Calculated properties

Q: What does r2SCAN+rVV10 with HSE06 band edges give for Sn(Sb) in Ca₅Al₂Sb₆ (Pbam) (site 4h at 0.02 0.4 0.5, in the growth that favours it most)?
A: The formation energy ΔE_f with the Fermi level at the center of the bandgap is 0.35 eV.

Task: estimate the r2SCAN+rVV10 with HSE06 band edges result for Pᵢ in BaMg₂P₂ (P3̄m1) (in the growth that favours it most) (remark: further charges may be stable).
Answer: formation energy ΔE_f with the Fermi level at the center of the bandgap 2.30 eV

Q: What does r2SCAN+rVV10 with HSE06 band edges give for Al(Sn) in Zn₂SnSe₄ (I4̄) (in the growth that favours it most) (remark: further charges may be stable)?
A: The formation energy ΔE_f with the Fermi level at the center of the bandgap is 0.24 eV.

Task: estimate the r2SCAN with HSE06 band edges result for Ge(Si) in zinc blende GeSi (in the growth that favours it most).
Answer: formation energy ΔE_f with the Fermi level at the center of the bandgap -0.05 eV

Task: estimate the r2SCAN with HSE06 band edges result for P on Si's site in Al4SiO8 (C2/m) (in the growth that favours it most).
Answer: formation energy ΔE_f with the Fermi level at the center of the bandgap 1.61 eV

Q: What does r2SCAN with HSE06 band edges give for As on Si's site in alpha-Si3N4 (P31c) (site 6c at 0.08 0.51 0, in the growth that favours it most) (remark: further charges may be stable)?
A: The formation energy ΔE_f with the Fermi level at the center of the bandgap is 3.94 eV.

Task: estimate the r2SCAN with HSE06 band edges result for Cl(S) in ErCuS₂ (Pnma) (site 4c at 0.3 0.25 0.26, in the growth that favours it most) (remark: further charges may be stable).
Answer: formation energy ΔE_f with the Fermi level at the center of the bandgap 0.89 eV

Task: estimate the r2SCAN with HSE06 band edges result for Fe on Mg's site in orthorhombic MgGeN2 (Pna21) (in the growth that favours it most).
Answer: formation energy ΔE_f with the Fermi level at the center of the bandgap 1.74 eV